DFT results

| crystal | space group | theory | intraband plasma frequency [eV] | √⟨v_F²⟩ [×10⁵ m/s] | ρλ [×10⁻¹⁶ Ω m²] | minimum plasma frequency [eV] | maximum plasma frequency [eV] | ρ0λ along the best axis [×10⁻¹⁶ Ω m²] |
|---|---|---|---|---|---|---|---|---|
| ZrCrSi2 | Immm | r²SCAN | 1.97 | 2.44 | 33.4 | 1.83 | 2.18 | 26.5 |
| orthorhombic TbIr2B2 | Fddd | r²SCAN | 4.17 | 4.95 | 15.2 | 3.50 | 5.14 | 10.1 |
| YHfCu4 | P4/mmm | r²SCAN | 3.69 | 4.97 | 19.4 | 2.19 | 4.25 | 14.5 |
| monoclinic VW2MoCr | P21/m | r²SCAN | 5.67 | 6.34 | 10.3 | 5.46 | 5.81 | 10.1 |
| Sr2PtAs3 | Fmmm | r2SCAN+rVV10 | 3.08 | 5.28 | 30.1 | 1.43 | 4.60 | 15.3 |
| orthorhombic Ca3MgGa | Cmcm | r²SCAN | 3.28 | 4.45 | 21.6 | 3.17 | 3.48 | 20.8 |
| Sr2RhAg | P4/mmm | r²SCAN | 3.45 | 6.52 | 28.7 | 3.35 | 3.64 | 27.9 |
| LaRuPd2Al4 | R-3m | r²SCAN | 4.02 | 4.96 | 16.8 | 2.30 | 4.65 | 12.9 |